According to r2SCAN, Ba3LaIrO6 (R-3c) has an average self-force constant of Ba of 102 N/m, an average self-force constant of La of 231 N/m, an average self-force constant of Ir of 442 N/m and an average self-force constant of O of 126 N/m. According to r2SCAN, the zirconium rhodium nitride Zr₄Rh₂N (Fd3̄m, #227) has a dω/dP of the highest-frequency phonon of 4.8 cm-1/GPa, a Grüneisen parameter of the highest-frequency mode of 1.76, a minimum mode Grüneisen parameter for frequencies at or above 50 cm-1 of -0.7 and a bulk modulus of 175 GPa.